Calculated properties

r2SCAN+SOC gives orthorhombic TiTa₃Si₂ (Fmm2) a formation energy of -0.66 eV/atom.
MACE-MPA-0 (machine-learned potential) predicts that tetragonal Sc₂ZrGaC (P4/mmm) has a formation energy of -0.66 eV/atom.
SCAN+rVV10 predicts that monoclinic GaAl₆Sb₃As₄ (C2/m) has a formation energy of -0.09 eV/atom.
r2SCAN+D3(BJ) gives trigonal MgBePH (P3m1) (remark: doubtful: it includes the strain energy of another functional's geometry) a formation energy of -0.41 eV/atom.
MACE-MPA-0 (machine-learned potential) predicts that tetragonal Ta₂W₂Nb (I4mm) has a formation energy of -0.08 eV/atom.
TM predicts that orthorhombic CaMgC₃ (Pmn2₁) has a formation energy of 0.00 eV/atom.
DFT (PBEsol) gives monoclinic RbLiZn₃O₄ (Cm) a formation energy of -1.52 eV/atom.
HSE06 hybrid DFT predicts that WAu5 (Cmmm) has a formation energy of 0.46 eV/atom.
PET-OMat-S (machine-learned potential) predicts that monoclinic HfZr₂Ti₃Al₆ (C2/m) has a formation energy of -0.40 eV/atom.
SevenNet-0 (machine-learned potential) predicts that cubic IrSn₂ (Fm3̄m) has a formation energy of -0.29 eV/atom.
WC gives orthorhombic InAlAsP (Pmmn) (remark: doubtful: it includes the strain energy of another functional's geometry) a formation energy of -0.17 eV/atom.
DFT (PBEsol) gives Sc6TeO12 (R-3) a formation energy of -3.15 eV/atom.
MACE-MPA-0 (machine-learned potential) predicts that orthorhombic Y₂Mn₂CoCuGe₄ (C222) has a formation energy of -0.52 eV/atom.
r2SCAN meta-GGA gives Li2LaAgI6 (P-3m1) a formation energy of -1.35 eV/atom.
r2SCAN meta-GGA predicts that monoclinic HgZn₃Te₂S₂ (Cm) has a formation energy of -0.54 eV/atom.
r2SCAN meta-GGA predicts that monoclinic In₂Ga₄N₄SbAs (C2) has a formation energy of -0.15 eV/atom.